Simulation summary

r²SCAN gives Ag₂CdGeTe₃Se (space group P1, #1) a total magnetic moment per atom of 0.0 μ_B/atom.
r²SCAN gives Cs₂AgVS₄ (space group Fddd, #70) a total magnetic moment per atom of 0.0 μ_B/atom.
r²SCAN gives G-phase Mg₆Ni₁₆Ge₇ a total magnetic moment per atom of 0.0 μ_B/atom.
r2SCAN+U gives MnW₇(P₂O₇)₈ (space group P1̄, #2) (remark: the magnetic order is undecided) a total magnetic moment per atom of 0.2 μ_B/atom.